Calculated properties

Within DFT (r2SCAN), a hydroxyl's O at interstitial H (charge +1) in InGaZnO4 with an amorphous structure (remark: such values missed their lab check; a learned potential made the glass; some sites aren't minima in HSE06; some sites include a lasting rearrangement of the glass) is found to have an absolute value of C_Q(¹⁷O), averaged over the 6 sites with 2 In + 1 Ga coordination of 5.15 MHz, an absolute value of C_Q(¹⁷O), averaged over the 4 sites with 2 In + 1 Zn coordination of 4.67 MHz, a size of the quadrupole coupling C_Q of ¹⁷O (mean over the 3 sites where it's bonded to 3 In) of 5.82 MHz, an absolute value of C_Q(¹⁷O), averaged over the 8 sites with 1 In + 1 Ga coordination of 5.78 MHz, a size of the quadrupole coupling C_Q of ¹⁷O (mean over the 8 sites where it's bonded to 1 In, 1 Ga and 1 Zn) of 5.36 MHz and an absolute value of C_Q(¹⁷O), averaged over the 4 sites with 1 In + 1 Zn coordination of 6.26 MHz.

Within optB88-vdW//rev-vdW-DF2, the conversion of adsorbed MoOCl4 and adsorbed SiH3 into adsorbed MoOCl3 and adsorbed SiH3Cl on Si-terminated tetragonal MoSi2(112) (remark: the same calculation in rev-vdW-DF2 missed its lab check; the surface itself rearranges; the path may rise further; only an estimate, as no saddle converged) is found to have an E_a relative to separately adsorbed reactants of 0.63 eV.

Within HSE06 on r2SCAN geometries, 3C-SiC (F-43m) with P on 3.7% of the C sites (1.8×10²¹ cm⁻³) (periodic array of neutral dopants, at the undoped r2SCAN lattice, no spin-orbit coupling) (remark: not checked against measurements) is found to have a penetration of the Fermi level into the conduction band of the impurity-free host with as many electrons in a uniform positive background of 0.745 eV.

gaseous Zr(NH2)3⁻ (singlet, anion of: triamidozirconium) was studied in ωB97M-V//ωB97X-D3(BJ), where its singlet–triplet electronic energy gap (E_T − E_S) equals 0.57 eV.